When the (10-10) surface of CsCaI3 (space group R-3c) (5.0 Å film) is calculated with DFT (PBEsol), the theoretical minimum direct band gap is 4.154 eV.
We ran DFT (r2SCAN) on Ba substituting for Cs in CsRb3K2As2 (space group P3m1) (1 in 4) and found that its lattice constant a is 5.925 Å, its cell parameter along the c axis is 10.98 Å, its ⟨d_NN⟩ (dopant site, 11-fold coordination) is 3.773 Å and its ΔV_atom/V_atom is -0.029 %.
We ran PET-OMat-S (machine-learned potential) on PtNiRh₆ (space group Cmmm) and found that its bulk modulus K is 239 GPa.
When Hf₃Co₂Ge₄(010) (space group C2/m) (6.0-Å-thick slab) is calculated with DFT (LDA), the theoretical electronic band gap is 0.00 eV.
We ran MACE-MPA-0 (machine-learned potential) on CoLaSb₂(101) (space group P4/nmm) (8.0-Å-thick slab) and found that its surface energy σ is 0.59 J m⁻².
We ran DFT (r2SCAN) on In₂ZnSc(001) (space group Cmcm) (12.4-Å-thick slab) and found that its work function Φ is 3.98 eV.
When CoNi2Al4 (space group R-3m) is calculated with vdW-DF-cx, the DOS within ~0.4 eV of E_F is 0.283 states/eV per atom.
When Au₄Si (space group C222₁) is calculated with r2SCAN+SOC, the DOS within ~0.2 eV of E_F is 0.106 states/eV per atom.
We ran DFT (PBEsol) on Ti2V11 (space group R-3m) and found that its DOS within ~0.4 eV of E_F is 1.269 states/eV per atom.
We ran DFT (PBEsol) on a (110)-cut slab of Al₄Co₅Fe (roughly 8 Å in thickness, outermost Al sites occupied by Zn) and found that its DOS within ~0.2 eV of E_F is 0.849 states/eV per atom and its largest on-site spin moment is 2.857 Bohr magnetons.
We ran DFT (r2SCAN) on Si at the Ga position in ordered Sc₀.₅Ga₀.₅N (space group P3m1) (site fraction 1/9) (remark: doubtful) and found that its total magnetization of the cell is 0.034 Bohr magnetons and its largest on-site spin moment is 0.001 Bohr magnetons.
We ran HISS on Sc20TaGe11 (space group Amm2) and found that its DOS within ~0.4 eV of E_F is 0.433 states/eV per atom.